compound  space group  method  remark  excess enthalpy over a mechanical mixture of I4/mmm CaAg₂Ge₂ and I4/mmm CaAg₂Sn₂ [meV atom⁻¹]
CaAg₂SnGe  Cmcm, #63  PBEsol+D3(BJ)  doubtful: it includes the strain energy of another functional's geometry  10.35